DFT results

Formula; Space group; Method; Formation enthalpy [eV/atom]
PtNi4Sc; #65; MACE-MPA-0 (machine-learned potential); -0.38